PBEsol predicts that the (11-20) trigonal SrAl$_2$H$_2$ surface [No. 164] (6.8 Å thick layer) has a theoretical VBM–CBM gap of 0.00 eV.